First-principles data

The reaction SiC3H9* + Cl* → SiC2H6Cl* + CH3* at a full inhibitor layer of chlorotrimethylsilane (bound by SiMe3Cl → SiC3H9* + Cl*; 2.2 per nm²) on TiN (100), bare (simulation cell cross-section 1.78 nm²) was studied in transition-state theory on rev-vdW-DF2//r2SCAN+rVV10 (remark: r2SCAN+rVV10 missed its lab check on layers' densities and losses; the products may lie far above their lowest places; with estimated vibrations), where its log10 of the reverse rate constant in s⁻¹ (250 °C) equals 8.7.
The reaction [C4H9S]* + SiH2I2 → I* + [C4H9S]SiH2I* at a full inhibitor layer of butanethiol (bound by BuSH → C4H9S* + ½ H2; 6.1 per nm²), less one molecule per cell, on W (110), bare (10 Pa gas pressure, 1.48 nm² cell) was studied in transition-state theory on optB88-vdW//r2SCAN+rVV10 (remark: not checked against measurements; a product has no bond to the surface, and might desorb; from a constrained structure, not a true saddle; other bonds change too; the reference layer relaxed to a lower form; the top may be a constrained point on the way into the layer; with estimated vibrations), where its log10 of the reverse rate constant in s⁻¹ (400 °C) equals -2.3.
Within transition-state theory on ωB97M-V//r2SCAN+rVV10, the reaction [C4H9S]* + MoO2Cl2 → Cl* + [C4H9S]MoO2Cl at a full inhibitor layer of butanethiol (bound by BuSH + F* → C4H9S* + HF; 4.2 per nm²), less one molecule per cell, on fluorine-functionalized amorphous HfO2 at a coverage of 6.7 F/nm² (10 Pa gas pressure, 1.19 nm² cell) (remark: not checked against measurements; from a constrained structure, not a true saddle; one patch of a glass that a learned potential made; other bonds change too; the slab has a lower form; the true top may be higher; with estimated vibrations) is found to have a log10 of the reverse rate constant in s⁻¹ (400 °C) of 8.1.
Within transition-state theory on r2SCAN+rVV10, the reaction C3H4F3S* → C3H4F3* + S* at a full inhibitor layer of CF3C2H4SH (bound by CF3C2H4SH → C3H4SF3* + ½ H2; 5.9 per nm²) on Mo (110), bare (simulation cell cross-section 1.54 nm²) (remark: this method missed its lab check on layers' densities and losses; the products may lie far above their lowest places; the top and products are at different molecules of the layer; with estimated vibrations) is found to have a log10 of the reverse rate constant in s⁻¹ (250 °C) of 2.6.
Within transition-state theory on r2SCAN+rVV10, the reaction Ru(tmm)(CO)3 → Ru(tmm)(CO)2* + CO* (Ru(tmm)(CO)3 = tricarbonyl(trimethylenemethane)ruthenium) at a full inhibitor layer of acetylacetone (enol) (bound by Hacac → C5H7O2* + ½ H2; 2.7 per nm²), less one molecule per cell, on Cu (111), bare (10 Pa gas pressure, 1.48 nm² cell) (remark: not checked against measurements; an unconfirmed saddle; the inhibitors move aside, over an unknown barrier; with estimated vibrations) is found to have a log10 of the reverse rate constant in s⁻¹ (250 °C) of 3.8.
The reaction TiCl4 → TiCl4* (between the inhibitors) at a full inhibitor layer of bis(dimethylamino)dimethylsilane (bound by SiMe2(NMe2)2 → SiC6H17N2* + ½ H2; 1.9 per nm²) on Ru (0001), bare (10 Pa gas pressure, 1.57 nm² cell) was studied in transition-state theory on r2SCAN+rVV10 (remark: not checked against measurements; from a constrained structure, not a true saddle; other bonds change too; the inhibitors move aside, over an unknown barrier; the top may be a constrained point on the way into the layer; with estimated vibrations), where its log10 of the reverse rate constant in s⁻¹ (250 °C) equals -0.3.